Calculated properties

compound  space group  theory  remark  result
K3Au3Sb2  R-3m  r2SCAN+rVV10  -  avg. on-site spring constant k of K 27 N/m; avg. on-site spring constant k of Au 75 N/m; avg. on-site spring constant k of Sb 115 N/m
C$_{10}$H$_{26}$O$_6$P$_2$Sn  P-1, No. 2  r2SCAN+rVV10  without LO-TO splitting  top zone-centre optical mode 3129 cm-1